DFT results

With r2SCAN-D4//ωB97X-D3(BJ), we obtain for gaseous AlMe(AsH3) (name: (arsine)(methyl)aluminium) (remark: not checked against measurements) a vertical IE of 6.95 eV and an AIE of 6.48 eV.